HSE predicts that Zr₂HfLu (space group Cmmm) (same cell size and shape as ScHfZr₂) has an electronic DOS in a window of about ±0.2 eV centered on the Fermi energy of 1.072 states/eV per atom and an average electron speed at the Fermi level of 4.387 10⁵ m/s.
LDA predicts that In₃Hg₂Na₃Te₈ (space group P-4) has a hole effective mass mh* harmonically averaged over directions of 0.213 m_e.
GGA-PBEsol predicts that SnPt₄Zr (space group F-43m) (same cell size and shape as ZrNi₄Sn) has a softest optical mode frequency at q = 0 (negative if unstable) of -120.5 1/cm.
r²SCAN gives SnPb₅S₅Se (space group P3m1) (biaxially strained by +1.2% in the (0001) plane) a strain perpendicular to the (0001) plane of -1.245 %.
LDA predicts that AlCuRu₂ (space group P4/mmm) has a volume of 12.5 Å³ per atom.
r²SCAN gives Cu3PdNi4 (space group R-3m) an electronic DOS in a window of about ±0.4 eV centered on the Fermi energy of 0.888 states/eV per atom, a spin polarisation of the electronic states near the Fermi level of -60.75 %, a maximum zone-centre vibrational frequency of the computational cell of 303.6 1/cm, a largest single-site spin moment (m_max) of 0.653 Bohr magnetons and an excess enthalpy over a mechanical mixture of R-3m PdNi and R-3m CuNi of 8.998 meV/atom.
SOGGA gives Ru₃Nb₂Y (space group P4/mmm) an electronic DOS in a window of about ±0.4 eV centered on the Fermi energy of 0.857 states/eV per atom.
evGW0@r²SCAN predicts that In₂ScYN₄ (space group R-3m) has a calculated band-gap energy of 2.86 eV.
HISS gives Cd₃MgS₂Se₂ (space group R3m) a calculated smallest direct gap of 1.716 eV.
r²SCAN gives CrNb₄ (space group R-3m) a calculated density of 8.430 g/cm³, a mean nearest-neighbour distance of 2.727 Å, an a of 4.487 Å, a lattice parameter c of 14.36 Å and a mean first-shell distance at the Nb site of 2.904 Å.
r²SCAN gives LuGaF6 (space group R-3) a static k value of 6.2.
r²SCAN predicts that chalcopyrite AlCuS₂ (space group I-42d) has a ΔHf of -0.99 eV/atom.